Computed values

bare Pt(111) surface, surface Pt atom (bonded to 9 Pt, and to C of the adsorbate; 0.2 Å above the adsorbate-free surface's top heavy atom; one of 2 alike) beside the adsorbed product of the step ZnEt* → Zn* + Et* (earlier: ZnEt2 dissociates at its bond to Et), θ = 0.94 nm⁻² by PBEsol ΔSCF on r2SCAN+rVV10 geometries (remark: its lab check passed, but had no case like this; the program warned about the relaxation's electronic state; the product may have lower forms) -> Pt 4f7/2 core-level binding energy (CLBE, Fermi-level reference, aligned to one measured peak) 71.41 eV, ΔBE(Pt 4f7/2) vs. the substrate peak 0.34 eV